Calculated properties

Crystal & Symmetry & System & Method & Remark & Result \\
\hline
Au₂CaMg₂ & P4/mmm & V_Mg[0] defect, supercell size: 30 atoms & HSE06 & - & density of states within about 0.4 eV of the Fermi level 0.377 states/eV per atom \\
two-layer pseudowollastonite (calcium metasilicate) & - & vanadium substitutional on silicon (site 1 of 2), 1/6 substitution & r2SCAN & - & computed gap between filled and empty levels 1.692 eV \\
tellurium tetraiodide & P1̄ & Cl_I defect (1-fold site), 1/24 substitution & PET-OMat-S+D3(BJ) (machine-learned potential) & - & substitution energy -0.50 eV \\
Cu₂LaMgSi₂ & C2/m & V_Mg[0] defect, 24-atom host supercell, chemical potentials taken from the elemental phases & PBEsol & doubtful: it relaxed to a cell whose proportions differ from the given one's by over 8% & formation energy 1.96 eV \\
Ni2AuZn & Pmmn & (100) surface, 8.5 Å film & r2SCAN & doubtful: the cells may differ in a second way, such as a distortion that only some of them made, so their differences needn't come from the stated change & density of states within about 0.2 eV of the Fermi level 0.976 states/eV per atom \\
AsISr₂ & - & slab cut parallel to the (112̄0) plane, thickness ≈ 9 Å, indices referred to the ordered cell, N substituted for the outermost As & HSE06 & - & electron affinity 1.41 eV \\
V2NiAu & P4/mmm & neutral Au vacancy, 32-atom cell, from the pure elements & PBEsol & - & formation energy 2.73 eV \\
bismuth oxyselenide(100) surface & C2/c & 4.1 Å thick film & SevenNet-l3i5+D3(BJ) (machine-learned potential) & - & surface energy 0.46 J/m2 \\
Cd₃Hg₃S₂Te₄ & Pm & Cuᵢ[0] defect, supercell size: 24 atoms & HSE06 & - & computed widest gap near the Fermi level 0.365 eV; computed gap between filled and empty levels 0.000 eV \\
SrMg4La & F-43m & neutral O interstitial, 24-atom cell & HSE06 & - & density of states within about 0.4 eV of the Fermi level 0.615 states/eV per atom \\
IrNi₄ & - & slab cut parallel to the (100) plane, roughly 8 Å in thickness, a {310} face of the cubic parent, outermost nickel substituted with platinum & r2SCAN & - & magnetic moment 0.79 μB/atom \\
CoNi₆Zr & P4/mmm & - & PBEsol+DMFT & - & largest lasting moment of a d shell in the paramagnet 1.528 μB; largest instantaneous moment of a d shell 1.831 μB \\
Mo₂ReSe₆ & Cm & nanosheet, number of layers: 1 & r2SCAN+SOC & - & density of states within about 0.2 eV of the Fermi level 0.464 states/eV per atom \\
Ca4Al6O13 & I-43m & As substituting for Al, 16.7% As & r2SCAN0 & - & computed widest gap near the Fermi level 5.687 eV; computed gap between filled and empty levels 5.687 eV \\
N₄NbZr₄(100) surface & I4/m & 3.5 Å thick film & vdW-DF3-opt1 & - & work function 3.16 eV \\
Ag₂Al₅Ni & R3m & Zn_Ag defect (next to 6 Ag and 6 Al), 1/8 substitution & r2SCAN & - & substitution energy 0.11 eV \\